DFT results

CCSD(T)//ωB97X-D3(BJ) gives the gas-phase dissociative electron attachment e⁻ + Te(SMe)2 → Te(SMe)⁻ + SMe (remark: not checked against measurements) a 0 K thermochemical limit for the reaction of 0.15 eV.

ωB97M-V//ωB97X-D3(BJ) gives the gas-phase dissociative ionization e⁻ + MeNO2 → NO2⁺ + CH3 + 2 e⁻ (parent molecule: nitromethane) a 0 K thermochemical limit for the reaction of 12.23 eV.

r²SCAN-D4//ωB97X-D3(BJ) predicts that the electron-induced dipolar dissociation of gaseous CHFCl into H⁻ and CFCl⁺ (remark: not checked against measurements) has a 0 K thermochemical limit for the reaction of 12.55 eV.

CCSD(T)//ωB97X-D3(BJ) gives the gas-phase dissociative electron attachment e⁻ + BHMeCl → BMeCl + H⁻ (remark: not checked against measurements) a 0 K thermochemical limit for the reaction of 3.71 eV.

B2GP-PLYP-D3(BJ)//ωB97X-D3(BJ) gives the gas-phase dissociative ionization e⁻ + CF3OCHF2 → CHF2OCF2⁺ + F + 2 e⁻ (parent molecule: difluoromethyl trifluoromethyl ether) (remark: this method's mean absolute error is over its lab check's limit) a 0 K thermochemical limit for the reaction of 13.12 eV.

ωB97M-V//ωB97X-D3(BJ) predicts that the electron-induced cleavage of a free Nb(NH2)5 molecule into neutral Nb(NH2)4, the NH2⁺ fragment ion and 2 outgoing electrons (remark: not checked against measurements) has a 0 K thermochemical limit for the reaction of 13.80 eV.

r²SCAN-D4//ωB97X-D3(BJ) predicts that the gas-phase dissociative ionization e⁻ + GeMe(SiH3) → Ge(SiH3)⁺ + CH3 + 2 e⁻ (remark: not checked against measurements) has a 0 K thermochemical limit for the reaction of 10.16 eV.

r²SCAN-D4//ωB97X-D3(BJ) gives the gas-phase dipolar dissociation e⁻ + Sb(SiH3)3 → Sb(SiH3)2⁻ + SiH3⁺ + e⁻ (remark: not checked against measurements) a 0 K thermochemical limit for the reaction of 8.69 eV.

ωB97M-V//ωB97X-D3(BJ) gives the gas-phase dissociative electron attachment e⁻ + Ga(tBu)3 → Ga(tBu)2 + tBu⁻ (remark: not checked against measurements) a 0 K thermochemical limit for the reaction of 2.70 eV.

B2GP-PLYP-D3(BJ)//ωB97X-D3(BJ) gives the gas-phase ion-pair formation e⁻ + AlMe2I → AlMe2⁺ + I⁻ + e⁻ (remark: not checked against measurements) a 0 K thermochemical limit for the reaction of 6.95 eV.

CCSD(T)//ωB97X-D3(BJ) gives the electron-induced dipolar dissociation of gaseous SbHF2 into F⁻ and SbHF⁺ (remark: not checked against measurements) a 0 K thermochemical limit for the reaction of 9.98 eV.

B2GP-PLYP-D3(BJ)//ωB97X-D3(BJ) gives the gas-phase dissociative ionization e⁻ + CHCl2Br → CHCl2 + Br⁺ + 2 e⁻ (remark: this method's mean absolute error is over its lab check's limit) a 0 K thermochemical limit for the reaction of 14.10 eV.

B2GP-PLYP-D3(BJ)//ωB97X-D3(BJ) predicts that the gas-phase ion-pair formation e⁻ + SnCl3(NHMe) → SnCl3⁻ + NHMe⁺ (rearranged) + e⁻ (remark: not checked against measurements) has a 0 K thermochemical limit for the reaction of 4.57 eV.

ωB97M-V//ωB97X-D3(BJ) gives the reaction PtS(g) + e⁻ → Pt⁺(g) + S⁻(g) + e⁻ (remark: not checked against measurements; unsure, as CCSD(T) disagrees; includes a large, rough spin-orbit shift) a 0 K thermochemical limit for the reaction of 10.24 eV.

r²SCAN-D4//ωB97X-D3(BJ) predicts that the gas-phase EI fragmentation Ga(O)H + e⁻ → [GaO]⁺ + H + 2e⁻ (remark: not checked against measurements) has a 0 K thermochemical limit for the reaction of 12.90 eV.

r²SCAN-D4//ωB97X-D3(BJ) gives the gas-phase dissociative electron attachment e⁻ + OiPr → MeCHO + CH3⁻ (parent molecule: isopropoxyl radical) (remark: not checked against measurements) a 0 K thermochemical limit for the reaction of 0.40 eV.

CCSD(T)//ωB97X-D3(BJ) gives the gas-phase dissociative ionization e⁻ + Si(iPr)F3 → Si(iPr)F2 + F⁺ + 2 e⁻ (remark: not checked against measurements) a 0 K thermochemical limit for the reaction of 24.40 eV.

B2GP-PLYP-D3(BJ)//ωB97X-D3(BJ) gives the gas-phase dissociative ionization e⁻ + MoF(OH) → MoF + OH⁺ + 2 e⁻ (remark: not checked against measurements) a 0 K thermochemical limit for the reaction of 17.17 eV.

B2GP-PLYP-D3(BJ)//ωB97X-D3(BJ) predicts that the gas-phase ion-pair formation e⁻ + HCOOMe → CH3OCO⁺ + H⁻ + e⁻ (parent molecule: methyl formate) (remark: not checked against measurements) has a 0 K thermochemical limit for the reaction of 10.92 eV.

CCSD(T)//ωB97X-D3(BJ) predicts that the gas-phase ion-pair formation e⁻ + CFBr3 → CBr3⁺ + F⁻ + e⁻ (remark: not checked against measurements) has a 0 K thermochemical limit for the reaction of 8.89 eV.

B2GP-PLYP-D3(BJ)//ωB97X-D3(BJ) predicts that the gas-phase reaction e + FeF2(CO)2 → FeF(CO)2 + F⁺ + 2e (remark: not checked against measurements; a ground state's spin is unsure; spin-contaminated) has a 0 K thermochemical limit for the reaction of 22.13 eV.

r²SCAN-D4//ωB97X-D3(BJ) gives the gas-phase dissociative electron attachment e⁻ + ZnEt(NCO) → Zn(NCO)⁻ + C2H5 (remark: not checked against measurements) a 0 K thermochemical limit for the reaction of 0.69 eV.

CCSD(T)//ωB97X-D3(BJ) gives the gas-phase dissociative electron attachment e⁻ + Si(vinyl)F2 → SiF2⁻ + C2H3 (remark: not checked against measurements) a 0 K thermochemical limit for the reaction of 1.81 eV.

PBE0-D3(BJ)//ωB97X-D3(BJ) gives the gas-phase dissociative ionization e⁻ + RuCpMe(CO)2 → RuCp(CO)2⁺ + CH3 + 2 e⁻ (remark: not checked against measurements) a 0 K thermochemical limit for the reaction of 9.21 eV.